HSE06 on r²SCAN geometries gives an O atom (bonded to 2 In and 2 Zn; 3.94 Å from the defect) at interstitial H (charge +1; as a hydroxyl; nearest metals In at 2.6 Å, In at 2.6 Å, In at 2.7 Å, In at 2.8 Å and Zn at 3.5 Å) in amorphous phase of In-Ga-Zn-O with 5:1:6 cation stoichiometry (remark: such values missed their lab check; a learned potential made the glass; includes a lasting rearrangement of the glass) an electric quadrupole coupling constant C_Q of the O-17 nucleus of -1.34 MHz. r2SCAN gives an O atom (bonded to 1 In, 1 Ga and 2 Zn; 3.41 Å from the defect) at an O vacancy (charge 0; the missing O was bonded to 1 Ga and 2 Zn; nearest metals Ga at 1.5 Å, Zn at 1.7 Å, Zn at 2.8 Å, In at 3.1 Å and Ga at 3.6 Å) in reduced-density amorphous InGaZnO4 (ρ = 4.75 g cm⁻³) (remark: such values missed their lab check; a learned potential made the glass) an electric quadrupole coupling constant C_Q of the O-17 nucleus of 2.80 MHz and an asymmetry ηQ of the quadrupole coupling tensor of 0.47. r²SCAN with semicore states predicts that an O atom (bonded to 1 In and 2 Zn at 1.94 to 2.17 Å) in amorphous phase of In-Ga-Zn-O with 1:1:2 cation stoichiometry (defect-free, melt-quenched sample 1) (remark: such values missed their lab check; a learned potential made the glass) has an electric quadrupole coupling constant C_Q of the O-17 nucleus of 4.34 MHz. LAK on r²SCAN geometries gives an O atom (bonded to 3 Ga; 3.71 Å from the defect) at an O vacancy (charge +2; the missing O was bonded to 4 In; nearest metals In at 2.4 Å, In at 2.6 Å, In at 2.6 Å, In at 2.7 Å and Ga at 3.8 Å) in amorphous phase of In-Ga-Zn-O with 3:2:1 cation stoichiometry (remark: such values missed their lab check; a learned potential made the glass) an electric quadrupole coupling constant C_Q of the O-17 nucleus of 5.32 MHz. LAK on r²SCAN geometries predicts that an O atom (bonded to 2 In and 1 Ga; 3.70 Å from the defect) at an O vacancy holding one H (charge +1; as H on metal; the missing O was bonded to 2 In and 2 Zn; nearest metals In at 2.0 Å, Zn at 2.2 Å, In at 2.3 Å, Zn at 2.6 Å and In at 3.4 Å) in amorphous phase of In-Ga-Zn-O with 4:2:3 cation stoichiometry (remark: such values missed their lab check; a learned potential made the glass) has an electric quadrupole coupling constant C_Q of the O-17 nucleus of -3.51 MHz. HSE06 on r²SCAN geometries predicts that an O atom (bonded to 1 In and 3 Zn; to 1 In and 4 Zn without the defect; 3.08 Å from the defect) at an O vacancy holding one H (charge -1; as H on metal; the missing O was bonded to 2 In and 1 Ga; nearest metals In at 1.9 Å, Ga at 2.1 Å, In at 2.3 Å, Zn at 2.7 Å and Zn at 3.2 Å) in amorphous phase of In-Ga-Zn-O with 2:1:1 cation stoichiometry (remark: such values missed their lab check; a learned potential made the glass; it may ionize in a larger cell; metals trap two of the electrons, and in HSE06 such forms are almost never as stable as charge +1) has an electric quadrupole coupling constant C_Q of the O-17 nucleus of 1.80 MHz. LAK on r²SCAN geometries gives an O atom (bonded to 4 In; 3.69 Å from the defect) at an O vacancy (charge 0; the missing O was bonded to 4 In; nearest metals In at 2.0 Å, In at 2.0 Å, In at 2.4 Å, In at 2.7 Å and In at 4.0 Å) in amorphous In2O3 (remark: such values missed their lab check; a learned potential made the glass; it may ionize in a larger cell) an electric quadrupole coupling constant C_Q of the O-17 nucleus of -1.76 MHz. LAK on r²SCAN geometries predicts that an O atom (bonded to 2 Ga and 1 Zn at 1.85 to 1.95 Å) (the higher in coupling of 2 such) in amorphous Ga-Zn-O with Ga:Zn = 1:1 (defect-free, melt-quenched sample 1) (remark: such values missed their lab check; a learned potential made the glass) has an electric quadrupole coupling constant C_Q of the O-17 nucleus of 3.78 MHz. r²SCAN with semicore states gives an O atom (bonded to 1 In and 3 Zn at 1.98 to 2.09 Å) in amorphous phase of In-Ga-Zn-O with 1:3:6 cation stoichiometry (defect-free, melt-quenched sample 1) (remark: such values missed their lab check; a learned potential made the glass; the sign means little, as η is near 1) an electric quadrupole coupling constant C_Q of the O-17 nucleus of 1.87 MHz. r2SCAN predicts that an O atom (bonded to 5 Zn at 1.92 to 2.31 Å) in amorphous Ga-Zn-O with Ga:Zn = 1:5 (defect-free, melt-quenched sample 2) (remark: such values missed their lab check; a learned potential made the glass) has an electric quadrupole coupling constant C_Q of the O-17 nucleus of -1.63 MHz and an asymmetry ηQ of the quadrupole coupling tensor of 0.78. LAK on r²SCAN geometries gives an O atom (bonded to 1 In and 2 Zn at 1.87 to 2.10 Å) in amorphous In-Zn-O with In:Zn = 1:1 (defect-free, melt-quenched sample 4) (remark: such values missed their lab check; a learned potential made the glass) an electric quadrupole coupling constant C_Q of the O-17 nucleus of 3.86 MHz. LAK on r²SCAN geometries gives an O atom (bonded to 1 In, 1 Ga and 1 Zn; 3.77 Å from the defect) at an O vacancy (charge +2; the missing O was bonded to 1 In, 1 Ga and 1 Zn; nearest metals Ga at 1.9 Å, In at 2.1 Å, Zn at 2.3 Å, Zn at 3.2 Å and Zn at 3.3 Å) in amorphous phase of In-Ga-Zn-O with 1:1:4 cation stoichiometry (remark: such values missed their lab check; a learned potential made the glass; includes a lasting rearrangement of the glass) an electric quadrupole coupling constant C_Q of the O-17 nucleus of 5.18 MHz. r2SCAN predicts that an O atom (bonded to 2 In, 1 Ga and 1 Zn; 3.47 Å from the defect) at an O vacancy holding one H (charge -1; as H on metal; the missing O was bonded to 2 In, 1 Ga and 1 Zn; nearest metals Ga at 2.0 Å, In at 2.2 Å, In at 2.2 Å, Zn at 2.3 Å and In at 3.4 Å) in amorphous phase of In-Ga-Zn-O with 5:1:3 cation stoichiometry (remark: such values missed their lab check; a learned potential made the glass; it may ionize in a larger cell; metals trap two of the electrons, and in HSE06 such forms are almost never as stable as charge +1) has an electric quadrupole coupling constant C_Q of the O-17 nucleus of 3.46 MHz and an asymmetry ηQ of the quadrupole coupling tensor of 0.46. LAK on r²SCAN geometries predicts that an O atom (bonded to 2 Ga and 2 Zn; 2.99 Å from the defect) at interstitial H (charge +1; as a hydroxyl; nearest metals Ga at 2.3 Å, Ga at 2.3 Å, Zn at 2.7 Å, In at 2.8 Å and Zn at 3.0 Å) in amorphous phase of In-Ga-Zn-O with 2:1:2 cation stoichiometry (remark: such values missed their lab check; a learned potential made the glass) has an electric quadrupole coupling constant C_Q of the O-17 nucleus of 4.26 MHz. HSE06 on r²SCAN geometries gives an O atom (bonded to 4 In; 3.27 Å from the defect) at an O vacancy (charge 0; the missing O was bonded to 1 In, 2 Ga and 1 Zn; nearest metals Ga at 1.6 Å, In at 1.7 Å, Ga at 2.5 Å, Zn at 2.6 Å and In at 3.8 Å) in amorphous phase of In-Ga-Zn-O with 1:2:1 cation stoichiometry (remark: such values missed their lab check; a learned potential made the glass) an electric quadrupole coupling constant C_Q of the O-17 nucleus of -1.87 MHz. HSE06 on r²SCAN geometries gives an O atom (bonded to 3 In and 1 Ga; 3.84 Å from the defect) at interstitial H (charge +1; as a hydroxyl; nearest metals In at 2.6 Å, In at 2.7 Å, Ga at 2.8 Å, In at 2.8 Å and Ga at 2.9 Å) in amorphous In-Ga-O with In:Ga = 1:1 (remark: such values missed their lab check; a learned potential made the glass) an electric quadrupole coupling constant C_Q of the O-17 nucleus of 2.55 MHz.